[rev-vdW-DF2] SiCl2* on Co/Si-terminated CoSi(100) precovered with 10.2 O*/nm², surface cell area 1.17 nm² (remark: the surface itself rearranges; the layer rearranges into a lower form than its reference; may include a further rebuilding of the surface): shortest bond from adsorbate Cl to surface Si = 2.26 Å, longest Cl-Si bond length within the adsorbate = 2.42 Å
[rev-vdW-DF2] atomic chlorine on the silicon-terminated (112) face of tetragonal MoSi2 precovered with bromine at 6.5 atoms/nm², surface cell area 1.24 nm² (remark: the surface itself rearranges; the layer has a lower arrangement that the search missed): shortest bond from adsorbate Cl to surface Si = 2.19 Å, shortest bond from adsorbate Cl to surface Mo = 2.58 Å